Calculated properties

Bi3InMo2O12 in C2/c / DFT (r2SCAN) / magnitude of the Mo quadrupole coupling constant: 2.45 MHz / highest-frequency Mo NQR line: 0.701 MHz